Relaxed structures from a DFT study of these cases:
- an O vacancy with added H near the interface of orthorhombic Hf0.5Zr0.5O2(100) on amorphous SiO2
- an O vacancy near the interface of orthorhombic Hf0.5Zr0.5O2(100) on amorphous SiO2

They can include metastable forms and reference structures, such as a clean host or a free molecule. Learned potentials proposed many of the starting structures, and made any amorphous part.

A periodic cell (HHf25O173Si37Zr25, charge +1), relaxed in r2SCAN:
261
Lattice="11.3069 0 0 0.0483 11.343 0 0 0 25.8547" pbc="T T T"
O 9.7 7.996 0.007
O 11.135 10.254 0.031
O 2.936 5.978 0.1
O 6.82 1.232 0.179
O 4.971 7.692 0.237
O 5.205 4.22 0.272
O 0.411 6.837 0.275
O 7.277 8.904 0.255
O 2.377 10.928 0.35
Zr 2.331 1.825 0.967
Zr 9.179 4.247 1.046
Hf 1.167 5.046 0.982
Hf 3.545 9.312 1.027
Zr 11.295 8.609 1.209
Zr 6.785 10.771 1.236
Zr 4.679 5.856 1.274
Hf 10.387 0.579 1.415
Hf 5.832 2.751 1.362
Hf 8.218 7.456 1.391
O 4.188 1.649 1.788
O 10.946 3.698 1.798
O 8.732 10.741 1.756
O 6.601 6.259 1.866
O 1.873 8.472 1.866
O 7.635 3.345 2.279
O 0.869 1.087 2.443
O 5.297 10.102 2.372
O 2.005 3.393 2.47
O 3.132 5.583 2.566
O 8.886 5.642 2.598
O 4.159 7.911 2.642
O 9.896 7.945 2.562
O 6.425 1.04 2.747
O 10.983 10.264 2.677
O 5.234 4.097 2.937
O 0.67 6.162 2.904
O 9.709 1.688 2.994
O 7.474 8.669 2.984
O 2.979 10.76 3.002
Zr 4.549 0.512 3.643
Zr 0.244 2.858 3.625
Zr 7.029 5.154 3.645
Zr 2.424 7.352 3.617
Zr 9.231 9.699 3.744
Hf 7.913 1.821 4.003
Hf 3.397 4.105 4.003
Hf 10.301 6.333 4.038
Hf 5.638 8.609 3.951
Hf 1.225 10.893 3.978
O 3.493 2.023 4.457
O 10.323 4.264 4.486
O 5.803 6.548 4.453
O 1.217 8.806 4.47
O 8.081 11.135 4.517
O 0.479 1.292 5.011
O 7.28 3.566 4.991
O 5.052 10.35 5.021
O 2.744 5.826 5.086
O 9.558 8.104 5.066
O 1.658 3.57 5.229
O 8.453 5.843 5.213
O 3.923 8.1 5.248
O 6.169 1.311 5.339
O 10.701 10.396 5.274
O 9.163 2.032 5.71
O 4.681 4.274 5.686
O 0.187 6.541 5.71
O 6.956 8.832 5.66
O 2.473 11.105 5.687
Zr 2.294 1.82 6.295
Zr 9.092 4.095 6.294
Zr 4.56 6.365 6.289
Zr 0.061 8.653 6.289
Zr 6.839 10.908 6.304
Hf 10.343 0.652 6.619
Hf 8.105 7.444 6.603
Hf 3.636 9.698 6.619
Hf 5.83 2.896 6.66
Hf 1.351 5.148 6.664
O 10.933 3.995 7.149
O 6.415 6.248 7.095
O 1.916 8.581 7.118
O 4.122 1.758 7.182
O 8.668 10.852 7.166
O 0.811 1.145 7.59
O 9.883 7.969 7.643
O 7.605 3.449 7.688
O 3.132 5.676 7.68
O 5.39 10.252 7.659
O 8.766 5.706 7.843
O 11.021 10.239 7.836
O 1.978 3.412 7.939
O 4.267 7.999 7.859
O 6.514 1.177 7.984
O 0.741 6.282 8.339
O 7.5 8.583 8.318
O 9.747 1.778 8.405
O 5.221 3.971 8.414
O 3.048 10.839 8.365
Zr 6.931 5.236 8.921
Zr 2.496 7.452 8.893
Zr 9.203 9.759 8.905
Zr 4.739 0.659 8.981
Zr 0.166 2.906 8.964
Hf 10.199 6.442 9.19
Hf 1.207 10.846 9.157
Hf 5.691 8.723 9.302
Hf 7.92 1.945 9.362
Hf 3.412 4.054 9.367
O 1.195 8.789 9.647
O 5.689 6.628 9.679
O 10.296 4.377 9.816
O 3.516 1.988 9.989
O 8.267 11.298 9.964
O 0.62 1.237 10.112
O 9.596 8.179 10.238
O 2.72 5.846 10.259
O 5.141 10.482 10.265
O 7.295 3.723 10.408
O 8.403 5.999 10.41
O 10.702 10.408 10.38
O 3.884 8.225 10.545
O 6.176 1.477 10.645
O 1.594 3.568 10.636
O 7.018 8.971 10.937
O 11.305 6.572 11.019
O 9.161 2.227 11.146
O 4.653 4.315 11.057
O 2.249 10.856 11.131
Zr 2.176 1.57 11.534
Zr 9.035 4.304 11.512
Zr 4.448 6.426 11.463
Zr 0.131 8.693 11.465
Hf 9.999 0.438 11.694
Zr 6.733 10.982 11.702
Hf 1.228 5.297 11.868
Hf 8.235 7.584 11.85
Hf 5.899 3.069 12.139
O 6.381 6.406 12.162
O 1.831 8.247 12.292
Hf 3.353 9.532 12.335
O 10.869 4.017 12.515
O 0.273 1.507 12.624
O 8.462 11.136 12.601
O 3.004 5.837 12.85
O 9.89 8.208 12.894
O 3.475 1.007 12.981
O 8.78 5.835 13.015
O 10.968 10.356 12.973
O 5.169 10.409 13.113
O 6.085 1.291 13.161
O 7.452 3.838 13.241
O 4.614 7.779 13.191
O 1.905 3.297 13.28
Si 0.289 2.903 13.421
O 7.286 8.328 13.529
O 4.539 3.448 13.602
Si 6.106 7.273 13.581
Si 4.794 0.524 13.813
O 0.794 5.878 13.79
Si 10.331 9.296 14.045
Si 7.815 5.179 14.173
O 2.695 9.887 14.188
Si 2.272 6.149 14.345
Si 3.166 3.529 14.411
O 6.492 6.06 14.628
O 0.306 8.734 14.836
O 11.06 2.722 14.879
O 2.885 4.909 15.194
O 2.537 7.469 15.212
Si 1.873 8.954 15.207
O 9.193 9.585 15.157
O 4.756 0.68 15.438
O 2.873 2.371 15.507
O 8.682 4.978 15.517
O 0.355 0.291 15.959
Si 11.086 1.778 16.19
Si 4.102 1.834 16.412
O 9.536 7.33 16.477
O 9.529 1.613 16.575
O 5.073 3.139 16.605
Si 9.223 8.918 16.653
O 1.784 9.576 16.721
Si 9.415 5.744 16.761
O 10.815 4.987 17.072
Si 0.532 10.513 17.153
O 0.588 2.623 17.306
O 7.515 3.031 17.409
O 10.452 9.679 17.407
O 7.81 9.093 17.476
Si 6.054 3.535 17.832
O 3.662 1.383 17.915
Si 8.749 2.134 17.883
Si 11.127 3.786 18.132
O 8.647 5.533 18.153
O 6.112 5.106 18.257
O 0.733 0.046 18.497
O 8.21 0.838 18.664
O 9.792 3.054 18.734
Si 7.129 8.862 18.955
O 5.574 2.672 19.113
Si 7.373 5.755 19.087
O 5.515 9.019 19.221
O 0.732 4.306 19.335
Si 4.244 1.799 19.393
O 7.366 7.329 19.389
O 1.339 6.88 19.684
Si 8.494 0.022 20.022
O 0.664 9.38 20
O 7.836 9.917 19.961
Si 0.346 10.947 19.99
O 4.666 0.472 20.188
O 10.104 11.181 20.271
O 3.306 2.627 20.449
Si 1.224 5.415 20.368
O 7.527 4.969 20.499
O 3.149 8.675 20.466
Si 1.599 8.222 20.558
Si 4.752 8.753 20.646
O 2.693 5.086 20.936
O 1.088 0.435 21.114
O 7.942 0.943 21.21
O 5.139 4.271 21.285
O 5.288 7.397 21.367
Si 3.6 3.88 21.469
O 0.226 5.509 21.65
O 5.116 9.891 21.75
Si 4.705 0.113 21.772
Si 6.635 4.543 21.775
O 1.054 7.959 22.07
O 3.292 0.355 22.472
Si 7.277 1.583 22.5
O 7.267 3.218 22.483
Si 1.719 0.634 22.571
O 5.768 1.017 22.594
Si 0.47 6.628 22.803
O 6.557 5.718 22.901
Si 5.537 6.989 22.912
O 3.381 3.68 23.073
O 1.421 2.114 23.17
O 4.142 6.67 23.643
O 10.421 6.771 23.669
O 1.167 10.919 23.66
O 8.174 1.165 23.789
O 1.647 6.223 23.821
O 6.239 8.191 23.767
Si 2.512 2.848 24.16
H 7.73 3.767 24.479
Si 2.863 6.942 24.622
O 3.307 1.742 25.016
O 2.707 8.468 25.139
Si 5.904 8.708 25.242
Si 1.062 11.104 25.242
Si 8.314 1.623 25.341
O 8.026 3.323 25.294
Si 10.228 6.477 25.264
O 1.861 3.578 25.526
O 10.724 4.859 25.568
O 5.226 10.147 25.589
O 0.479 1.23 25.765
O 8.648 5.924 25.817

A periodic cell (HHf25O173Si37Zr25, charge +1), relaxed in r2SCAN:
261
Lattice="11.3069 0 0 0.0483 11.343 0 0 0 25.8547" pbc="T T T"
O 9.7 8.009 0.016
O 11.187 10.255 0.043
O 6.771 1.043 0.142
O 2.903 5.961 0.12
O 4.933 7.651 0.242
O 7.248 8.852 0.241
O 5.095 4.155 0.299
O 0.375 6.802 0.304
O 2.397 10.955 0.336
Zr 2.483 1.786 1.004
Zr 9.126 4.239 1.008
Hf 1.131 5.001 0.965
Hf 3.556 9.285 1.066
Zr 11.282 8.584 1.232
Hf 6.022 2.763 1.286
Zr 4.67 5.799 1.282
Zr 6.794 10.694 1.255
Hf 10.314 0.552 1.432
Hf 8.214 7.437 1.403
O 4.296 1.668 1.761
O 10.921 3.653 1.765
O 8.756 10.665 1.771
O 6.596 6.229 1.859
O 1.859 8.483 1.889
O 0.853 1.073 2.303
O 5.287 10.095 2.4
O 2.022 3.368 2.453
O 7.675 3.363 2.458
O 3.144 5.573 2.596
O 8.875 5.648 2.596
O 9.893 7.93 2.582
O 6.489 1.03 2.728
O 4.14 7.921 2.66
O 10.985 10.245 2.69
O 5.262 4.091 2.935
O 0.67 6.128 2.9
O 2.992 10.837 2.949
O 9.704 1.629 3.005
O 7.458 8.667 2.979
Zr 4.618 0.534 3.632
Zr 0.246 2.847 3.584
Zr 2.417 7.324 3.631
Zr 7.032 5.139 3.663
Zr 9.233 9.685 3.768
Hf 1.248 10.878 3.94
Hf 7.909 1.839 4.041
Hf 3.428 4.089 4
Hf 10.299 6.307 4.036
Hf 5.633 8.6 3.97
O 3.509 2.009 4.436
O 10.325 4.236 4.474
O 5.798 6.548 4.466
O 1.237 8.809 4.472
O 8.083 11.125 4.53
O 0.499 1.27 4.942
O 5.05 10.353 5.023
O 7.268 3.574 5.071
O 2.755 5.813 5.099
O 9.561 8.087 5.075
O 1.665 3.554 5.216
O 8.47 5.83 5.224
O 6.166 1.309 5.323
O 3.922 8.094 5.26
O 10.705 10.382 5.276
O 9.178 2.029 5.721
O 4.679 4.263 5.697
O 0.205 6.533 5.698
O 6.961 8.827 5.666
O 2.468 11.088 5.673
Zr 2.304 1.804 6.271
Zr 9.096 4.091 6.311
Zr 4.565 6.358 6.296
Zr 0.07 8.643 6.287
Zr 6.842 10.901 6.306
Hf 10.346 0.634 6.609
Hf 8.112 7.435 6.61
Hf 3.636 9.696 6.618
Hf 5.841 2.898 6.675
Hf 1.364 5.132 6.66
O 10.942 3.991 7.148
O 6.424 6.236 7.101
O 1.919 8.577 7.123
O 4.125 1.744 7.17
O 8.672 10.845 7.17
O 0.81 1.142 7.558
O 9.891 7.962 7.647
O 7.621 3.441 7.721
O 3.138 5.665 7.689
O 5.394 10.243 7.661
O 8.773 5.702 7.85
O 11.025 10.231 7.834
O 1.985 3.401 7.936
O 4.269 7.992 7.861
O 6.52 1.171 7.975
O 0.747 6.274 8.334
O 7.505 8.575 8.321
O 9.755 1.766 8.406
O 5.227 3.961 8.419
O 3.05 10.838 8.36
Zr 6.938 5.232 8.932
Zr 2.499 7.443 8.893
Zr 9.21 9.752 8.906
Zr 4.742 0.656 8.976
Zr 0.169 2.898 8.955
Hf 10.209 6.437 9.193
Hf 1.212 10.835 9.152
Hf 5.692 8.718 9.302
Hf 7.927 1.943 9.365
Hf 3.412 4.049 9.368
O 1.198 8.781 9.646
O 5.689 6.623 9.68
O 10.303 4.37 9.818
O 3.522 1.982 9.989
O 8.274 11.292 9.966
O 0.635 1.231 10.096
O 9.602 8.174 10.241
O 2.72 5.84 10.263
O 5.14 10.479 10.263
O 7.297 3.72 10.421
O 8.409 5.996 10.412
O 10.708 10.403 10.376
O 3.887 8.22 10.542
O 6.181 1.473 10.636
O 1.599 3.56 10.639
O 7.02 8.968 10.936
O 11.309 6.565 11.023
O 9.164 2.222 11.145
O 4.656 4.313 11.056
O 2.25 10.849 11.125
Zr 2.177 1.563 11.532
Zr 9.04 4.301 11.514
Zr 4.448 6.422 11.464
Zr 0.139 8.689 11.466
Hf 9.997 0.43 11.69
Zr 6.738 10.978 11.697
Hf 1.228 5.285 11.872
Hf 8.239 7.582 11.852
Hf 5.902 3.067 12.137
O 6.383 6.407 12.16
O 1.839 8.242 12.289
Hf 3.36 9.531 12.326
O 10.867 4.009 12.524
O 0.271 1.501 12.614
O 8.465 11.126 12.602
O 3.007 5.823 12.852
O 9.893 8.211 12.897
O 3.477 0.993 12.976
O 8.78 5.835 13.011
O 10.98 10.354 12.965
O 5.178 10.402 13.108
O 6.089 1.286 13.151
O 7.452 3.837 13.245
O 4.614 7.776 13.187
O 1.897 3.283 13.293
Si 0.28 2.888 13.428
O 7.289 8.325 13.531
O 4.532 3.435 13.595
Si 6.106 7.273 13.578
Si 4.8 0.518 13.806
O 0.796 5.871 13.792
Si 10.34 9.302 14.042
Si 7.813 5.183 14.17
O 2.704 9.881 14.18
Si 2.275 6.136 14.345
Si 3.163 3.516 14.415
O 6.486 6.057 14.624
O 0.314 8.732 14.83
O 11.029 2.694 14.88
O 2.884 4.897 15.197
O 2.545 7.459 15.205
Si 1.883 8.943 15.194
O 9.21 9.619 15.153
O 4.772 0.678 15.429
O 2.877 2.356 15.511
O 8.687 5.001 15.511
O 0.371 0.297 15.972
Si 11.075 1.772 16.208
Si 4.123 1.833 16.402
O 9.532 7.364 16.46
O 9.528 1.577 16.627
O 5.079 3.155 16.567
Si 9.229 8.953 16.649
Si 9.417 5.778 16.748
O 1.802 9.563 16.708
O 10.816 5.016 17.054
Si 0.562 10.507 17.15
O 0.572 2.64 17.311
O 7.523 3.082 17.357
O 10.471 9.693 17.41
O 7.814 9.147 17.462
Si 6.061 3.589 17.781
O 3.715 1.381 17.913
Si 8.726 2.173 17.893
Si 11.115 3.819 18.121
O 8.655 5.585 18.145
O 6.117 5.165 18.184
O 0.821 0.011 18.499
O 8.115 0.94 18.722
O 9.774 3.101 18.727
Si 7.122 8.919 18.939
Si 7.359 5.808 19.049
O 5.585 2.758 19.082
O 5.51 9.094 19.221
O 0.717 4.348 19.323
Si 4.29 1.845 19.379
O 7.334 7.38 19.353
O 1.33 6.925 19.693
O 7.857 9.952 19.946
Si 8.481 0.073 20.03
Si 0.348 10.975 19.979
O 0.59 9.4 20.091
O 4.773 0.56 20.21
O 10.111 11.288 20.167
O 3.306 2.657 20.406
Si 1.204 5.453 20.361
O 3.119 8.768 20.436
O 7.496 5.032 20.459
Si 1.588 8.259 20.58
Si 4.726 8.816 20.634
O 2.668 5.109 20.933
O 1.075 0.476 21.112
O 7.984 0.892 21.304
O 5.117 4.323 21.259
Si 3.593 3.905 21.432
O 5.216 7.444 21.352
O 0.208 5.539 21.645
Si 6.625 4.584 21.743
Si 4.76 0.175 21.787
O 5.095 9.94 21.752
O 1.108 7.955 22.106
O 3.321 0.458 22.434
O 7.265 3.244 22.361
Si 1.745 0.64 22.547
Si 7.309 1.643 22.534
O 5.811 1.032 22.663
Si 0.471 6.634 22.816
O 6.523 5.763 22.858
Si 5.485 7.008 22.888
O 3.361 3.658 23.032
O 1.393 2.079 23.254
O 4.099 6.679 23.642
O 1.23 10.866 23.61
O 10.419 6.802 23.674
O 8.229 1.331 23.833
O 6.178 8.209 23.754
O 1.619 6.195 23.853
Si 2.566 2.841 24.167
Si 2.835 6.933 24.647
H 0.3 1.796 24.81
O 3.363 1.729 25.003
O 2.653 8.463 25.166
Si 5.863 8.671 25.246
Si 1.13 10.989 25.192
Si 10.211 6.474 25.26
Si 8.259 1.641 25.425
O 1.863 3.523 25.523
O 10.7 4.831 25.53
O 0.462 1.215 25.578
O 5.177 10.096 25.628
O 7.771 3.212 25.726
O 8.645 5.941 25.81

A periodic cell (HHf25O173Si37Zr25, charge +1), relaxed in r2SCAN:
261
Lattice="11.3069 0 0 0.0483 11.343 0 0 0 25.8547" pbc="T T T"
O 9.695 7.977 0.021
O 11.179 10.222 0.026
O 2.917 5.96 0.117
O 4.963 7.652 0.22
O 7.281 8.829 0.201
O 5.146 4.205 0.291
O 0.385 6.8 0.288
O 2.418 10.914 0.35
Zr 2.394 1.804 0.981
Zr 9.123 4.236 1.033
Hf 1.129 4.995 0.953
Hf 3.537 9.261 0.994
Zr 11.286 8.585 1.218
Zr 4.67 5.838 1.292
Hf 10.417 0.548 1.411
Hf 5.964 2.816 1.35
Hf 8.221 7.425 1.402
Zr 6.848 10.571 1.361
O 4.271 1.691 1.761
O 10.909 3.68 1.79
O 8.811 10.658 1.774
O 6.596 6.25 1.893
O 1.869 8.47 1.868
O 0.884 1.095 2.439
O 2 3.397 2.449
O 5.256 10.098 2.402
O 7.659 3.4 2.488
O 6.54 1.022 2.63
O 3.15 5.58 2.603
O 8.881 5.66 2.601
O 4.151 7.908 2.636
O 9.876 7.951 2.582
O 11.034 10.249 2.683
O 5.253 4.083 2.933
O 0.67 6.158 2.906
O 7.42 8.778 2.894
O 9.711 1.649 2.983
O 2.996 10.838 3.02
Zr 4.603 0.556 3.597
Zr 0.24 2.856 3.608
Zr 2.416 7.341 3.617
Zr 7.042 5.153 3.69
Zr 9.27 9.717 3.755
Hf 7.93 1.847 4.024
Hf 3.405 4.098 4.008
Hf 10.305 6.326 4.04
Hf 5.608 8.616 3.971
Hf 1.251 10.908 3.982
O 3.492 2.014 4.443
O 10.314 4.257 4.488
O 5.796 6.565 4.468
O 1.23 8.81 4.476
O 8.078 11.135 4.507
O 0.478 1.3 5.01
O 5.043 10.373 5.02
O 7.273 3.584 5.08
O 2.747 5.83 5.102
O 9.557 8.105 5.067
O 1.663 3.572 5.221
O 8.463 5.849 5.224
O 6.162 1.326 5.279
O 3.918 8.111 5.251
O 10.703 10.4 5.272
O 6.962 8.837 5.639
O 9.17 2.035 5.716
O 4.679 4.274 5.687
O 0.191 6.541 5.713
O 2.447 11.1 5.72
Zr 2.299 1.821 6.291
Zr 9.097 4.103 6.314
Zr 4.561 6.369 6.294
Zr 0.071 8.654 6.287
Zr 6.838 10.919 6.282
Hf 10.352 0.654 6.623
Hf 8.109 7.453 6.606
Hf 3.637 9.709 6.622
Hf 5.844 2.904 6.665
Hf 1.36 5.147 6.667
O 6.42 6.247 7.098
O 1.92 8.579 7.124
O 4.13 1.751 7.168
O 10.944 3.993 7.154
O 8.668 10.847 7.155
O 0.817 1.151 7.594
O 9.89 7.973 7.643
O 7.62 3.451 7.721
O 3.139 5.675 7.691
O 5.401 10.253 7.653
O 8.772 5.713 7.845
O 11.026 10.243 7.832
O 1.987 3.412 7.939
O 4.271 8.002 7.857
O 6.523 1.183 7.954
O 0.747 6.282 8.341
O 7.502 8.581 8.315
O 9.754 1.774 8.406
O 5.226 3.969 8.412
O 3.058 10.838 8.375
Zr 6.937 5.241 8.928
Zr 2.501 7.454 8.895
Zr 9.206 9.762 8.899
Zr 4.747 0.664 8.972
Zr 0.173 2.906 8.965
Hf 10.206 6.447 9.192
Hf 1.212 10.848 9.157
Hf 5.692 8.726 9.299
Hf 7.924 1.951 9.361
Hf 3.416 4.057 9.369
O 1.196 8.79 9.645
O 5.686 6.629 9.678
O 10.302 4.379 9.818
O 3.52 1.986 9.987
O 8.261 11.297 9.95
O 0.624 1.237 10.116
O 9.6 8.182 10.236
O 2.721 5.848 10.264
O 5.148 10.487 10.257
O 7.297 3.728 10.419
O 8.407 6.002 10.409
O 10.703 10.41 10.373
O 3.888 8.229 10.543
O 6.179 1.482 10.629
O 1.6 3.568 10.64
O 7.02 8.971 10.934
O 11.307 6.572 11.024
O 9.165 2.227 11.139
O 4.657 4.317 11.057
O 2.247 10.855 11.132
Zr 2.181 1.569 11.537
Zr 9.04 4.306 11.511
Zr 4.448 6.431 11.465
Zr 0.137 8.695 11.462
Hf 10.009 0.44 11.689
Zr 6.74 10.983 11.691
Hf 8.239 7.588 11.849
Hf 1.229 5.295 11.873
Hf 5.902 3.071 12.136
O 6.383 6.411 12.159
O 1.837 8.244 12.288
Hf 3.356 9.535 12.335
O 10.871 4.012 12.522
O 0.276 1.505 12.625
O 8.47 11.133 12.589
O 3.009 5.828 12.854
O 9.894 8.213 12.892
O 3.478 0.991 12.981
O 8.781 5.838 13.008
O 10.982 10.356 12.964
O 6.09 1.288 13.147
O 5.18 10.404 13.107
O 7.452 3.84 13.242
O 4.615 7.78 13.19
O 1.905 3.284 13.293
Si 0.287 2.896 13.43
O 7.29 8.329 13.529
O 4.534 3.432 13.598
Si 6.108 7.277 13.579
Si 4.804 0.518 13.807
O 0.798 5.868 13.795
Si 10.341 9.303 14.038
Si 7.816 5.184 14.167
O 2.703 9.879 14.189
Si 2.278 6.134 14.349
Si 3.168 3.511 14.421
O 6.49 6.061 14.624
O 0.312 8.73 14.828
O 11.046 2.704 14.884
O 9.206 9.614 15.146
O 2.888 4.894 15.2
O 2.543 7.456 15.211
Si 1.879 8.94 15.202
O 4.776 0.675 15.432
O 2.879 2.35 15.519
O 8.689 4.993 15.507
O 0.372 0.289 15.973
Si 11.082 1.768 16.202
Si 4.124 1.825 16.412
O 9.538 7.354 16.45
O 9.529 1.581 16.599
O 5.075 3.15 16.568
Si 9.224 8.941 16.64
Si 9.425 5.769 16.742
O 1.791 9.556 16.718
O 10.82 5.003 17.049
Si 0.55 10.501 17.156
O 0.575 2.627 17.314
O 7.519 3.066 17.349
O 7.803 9.124 17.446
O 10.456 9.688 17.406
Si 6.063 3.586 17.776
O 3.733 1.371 17.93
Si 8.728 2.159 17.872
Si 11.113 3.806 18.119
O 8.664 5.579 18.14
O 6.123 5.163 18.163
O 0.793 0.005 18.508
O 8.138 0.905 18.685
O 9.768 3.086 18.715
Si 7.114 8.9 18.925
Si 7.363 5.797 19.037
O 5.591 2.769 19.087
O 5.502 9.079 19.204
O 0.706 4.329 19.327
Si 4.304 1.849 19.397
O 7.33 7.366 19.35
O 1.328 6.901 19.688
O 7.856 9.932 19.927
Si 8.479 0.051 20.007
Si 0.339 10.951 19.993
O 0.572 9.37 20.066
O 4.821 0.585 20.244
O 10.103 11.271 20.205
O 3.312 2.649 20.422
O 7.492 5.005 20.439
Si 1.186 5.436 20.366
O 3.109 8.753 20.419
Si 1.578 8.241 20.569
Si 4.716 8.796 20.615
O 2.636 5.087 20.962
O 1.092 0.418 21.124
O 7.927 0.888 21.249
O 5.095 4.352 21.246
O 5.207 7.423 21.331
Si 3.581 3.898 21.458
O 0.176 5.537 21.638
Si 6.608 4.579 21.721
O 5.095 9.915 21.734
Si 4.757 0.147 21.804
O 1.104 7.942 22.099
O 7.209 3.221 22.344
O 3.324 0.419 22.446
Si 7.296 1.626 22.501
Si 1.739 0.634 22.568
O 5.827 0.952 22.74
O 6.543 5.759 22.835
Si 0.463 6.622 22.811
Si 5.491 6.992 22.865
O 3.394 3.658 23.062
O 1.422 2.105 23.177
O 4.115 6.642 23.625
O 10.416 6.786 23.677
O 6.179 8.206 23.72
O 1.229 10.902 23.662
O 8.241 1.329 23.787
O 1.621 6.172 23.836
Si 2.528 2.83 24.155
Si 2.847 6.897 24.621
O 3.337 1.725 25.004
H 6.055 0.687 25.066
O 2.693 8.432 25.128
Si 5.89 8.666 25.216
Si 1.099 11.087 25.244
Si 10.209 6.457 25.261
Si 8.319 1.572 25.382
O 1.873 3.548 25.521
O 10.687 4.824 25.546
O 5.226 10.1 25.61
O 6.654 0.919 25.808
O 0.51 1.206 25.769
O 7.777 3.08 25.81
O 8.627 5.914 25.812
